DFT results

Crystal & Space group & Case & Theory & Remark & Result \\
\hline
C$_4$H$_{20}$Cl$_6$Ir$_2$O$_6$ & P$\bar{1}$ & (001)-plane biaxial strain: -0.8% & r2SCAN+D3(BJ) & - & energy relative to the unstrained cell 0.141 meV/atom; mean in-plane stress, positive in tension -0.247 GPa \\
Al4GaNP4 & Imm2 & +2% uniaxial strain along [001], other dimensions held & PET-OMat-S (machine-learned potential) & - & energy relative to the unstrained cell 3.016 meV/atom; uniaxial stress, positive in tension 2.566 GPa \\
ytterbium oxychloride (YbOCl) & R$\bar{3}$m & -1% [11$\bar{2}$0] uniaxial strain & r2SCAN+D3(BJ) & 4f levels left out & energy relative to the unstrained cell 0.792 meV/atom; uniaxial stress, positive in tension -1.316 GPa \\
VKCl$_6$ & F$\bar{4}$3m & +2% [111] uniaxial strain, lateral dimensions fixed & SevenNet-0 (machine-learned potential) & - & energy relative to the unstrained cell 0.489 meV/atom; uniaxial stress, positive in tension 0.252 GPa \\
LiSb$_3$O$_4$Br$_2$ & Amm2 & (100)-plane biaxial strain: +2% & MACE-MPA-0 (machine-learned potential) & - & energy relative to the unstrained cell 4.239 meV/atom; mean in-plane stress, positive in tension 1.730 GPa \\
beta-tin & - & +2.4% [001] uniaxial strain, lateral dimensions fixed & SG4 & doubtful & energy relative to the unstrained cell 4.078 meV/atom \\
Co2FeAl & Fm-3m & +0.8% biaxial strain in the (110) plane & EAM (force field) & - & energy relative to the unstrained cell 1.425 meV/atom; mean in-plane stress, positive in tension 2.298 GPa \\
rhombohedral arsenic & - & +2% [1$\bar{1}$00] uniaxial strain, lateral dimensions fixed & PET-OMAD-S+D3(BJ) (machine-learned potential) & doubtful: it relaxed to a cell whose proportions differ from the given one's by over 8% & energy relative to the unstrained cell 3.368 meV/atom; uniaxial stress, positive in tension 2.641 GPa \\
alpha-bismuth & - & +1.5% [11$\bar{2}$0] uniaxial strain, lateral dimensions fixed & DFT (r2SCAN) & - & energy relative to the unstrained cell 1.631 meV/atom; uniaxial stress, positive in tension 0.982 GPa \\
PdCo3SiGe3 & Cm & -1.6% biaxial strain in the (100) plane & MACE-MPA-0 (machine-learned potential) & - & energy relative to the unstrained cell 4.491 meV/atom; mean in-plane stress, positive in tension -3.311 GPa \\
Cs2NaYbCl6 & Fm-3m & -1.2% biaxial strain in the (001) plane & DFT (r2SCAN) & 4f levels left out & energy relative to the unstrained cell 1.788 meV/atom; mean in-plane stress, positive in tension -0.674 GPa \\
RhCu2Al4 & Cmmm & -1% biaxial strain in the (001) plane & PET-OMat-S (machine-learned potential) & - & energy relative to the unstrained cell 2.532 meV/atom; mean in-plane stress, positive in tension -2.813 GPa \\
Al$_2$Ca$_2$Te$_5$ & P$\bar{3}$m1 & (0001) plane strained biaxially by +1.6%, remaining dimensions unchanged & r2SCAN+D3(BJ) & - & energy relative to the unstrained cell 4.078 meV/atom; mean in-plane stress, positive in tension 1.246 GPa \\
PtSSe & P3m1 & +3% biaxial strain in the (0001) plane, other dimensions held & r2SCAN+rVV10 & - & energy relative to the unstrained cell 26.36 meV/atom; mean in-plane stress, positive in tension 6.650 GPa \\
Ca2Nb2SnGe & Cmcm & -0.5% uniaxial strain along [010] & SevenNet-l3i5 (machine-learned potential) & - & energy relative to the unstrained cell 0.135 meV/atom; uniaxial stress, positive in tension -0.365 GPa \\
BaBF$_5$ & Pmn2$_1$ & (001) plane strained biaxially by +1.5%, remaining dimensions unchanged & DFT (PBEsol) & - & energy relative to the unstrained cell 1.217 meV/atom; mean in-plane stress, positive in tension 1.498 GPa \\
ordered RuSi$_{0.75}$Ge$_{0.25}$ & R3 & -1.2% [1$\bar{1}$00] uniaxial strain & DFT (r2SCAN) & - & energy relative to the unstrained cell 1.755 meV/atom; uniaxial stress, positive in tension -3.523 GPa \\
A15 Nb$_3$Si & - & (001)-plane biaxial strain: -2.25% & OFR2 & doubtful & energy relative to the unstrained cell 18.25 meV/atom \\
OsNaCsO$_4$ & I$\bar{4}$ & +1% [001] uniaxial strain & DFT (PBEsol) & - & energy relative to the unstrained cell 0.053 meV/atom; uniaxial stress, positive in tension 0.166 GPa \\
ordered Hf$_2$Fe$_2$CuRhAl$_{0.5}$In$_{1.5}$ & Fmm2 & (001)-plane biaxial strain: -1% & DFT (r2SCAN) & doubtful & energy relative to the unstrained cell 2.021 meV/atom; mean in-plane stress, positive in tension -2.047 GPa \\
SnPb$_7$Se$_8$ & Fm$\bar{3}$m & (001)-plane biaxial strain: +1% & PET-MAD-S 1.6 (machine-learned potential) & - & energy relative to the unstrained cell 2.248 meV/atom; mean in-plane stress, positive in tension 1.173 GPa \\
cesium lead bromide (CsPbBr$_3$) & Cmcm & -1% [100] uniaxial strain & N12 & - & energy relative to the unstrained cell 0.337 meV/atom; uniaxial stress, positive in tension -0.212 GPa \\
ordered Mg$_{0.4}$Zn$_{0.6}$O & Imm2 & (001)-plane biaxial strain: -3% & DFT (r2SCAN) & - & energy relative to the unstrained cell 7.827 meV/atom; mean in-plane stress, positive in tension -3.637 GPa \\
SnHgAg$_2$Se$_4$ & Pmn2$_1$ & -1% [001] uniaxial strain & MACE-MPA-0 (machine-learned potential) & - & energy relative to the unstrained cell 0.453 meV/atom; uniaxial stress, positive in tension -0.495 GPa \\